Computed values

Formula, Method, Remark, Result
Cmcm CaAg(001) on Cmcm YGe3(021), r2SCAN+rVV10, -, W_sep 1.83 J m-2; minimum interfacial distance 2.68 Å; contact potential difference Φ(CaAg) − Φ(YGe3) -1.31 eV
Ir2Si deposited on diamond (111), r2SCAN with HSE06 band edges, this method failed its lab check, electron Schottky barrier 4.69 eV; hole Schottky barrier 0.61 eV
"ErSi deposited on Si (001), with segregated B", r2SCAN with HSE06 band edges, this method failed its lab check; 4f levels left out, electron Schottky barrier 0.56 eV; hole Schottky barrier 0.56 eV
P63/mmc GaSe(0001) on I4/mmm Tb2O2Te(101), r2SCAN+rVV10, -, W_sep 0.40 J m-2; minimum interfacial distance 3.18 Å; interface dipole potential 0.62 eV
a-Al0.8Ta0.2O1.24N0.31/4H-SiC insulator-semiconductor interface, r2SCAN with hybrid band edges, a learned potential made the glass; this method failed a lab check: barrier for electrons, electron barrier height 0.691 eV
a-Sn0.6Sc0.4O1.8/4H-SiC insulator-semiconductor interface, r²SCAN, a learned potential made the glass, gate dielectric density 5.154 g cm⁻³; ε_∞ of the gate dielectric 3.927
orthorhombic YBO3 (100) on cubic Sr3BiN (110), r2SCAN+rVV10, -, W_sep 1.38 J m-2; minimum interfacial distance 2.12 Å; interface dipole potential 1.06 eV
F-43m BeTe(110) on F-43m CuBr(110), r2SCAN+rVV10 with dielectric-dependent hybrid r2SCAN band edges, not checked against measurements, VBO (BeTe relative to CuBr) 0.80 eV; CBO (BeTe relative to CuBr) 0.85 eV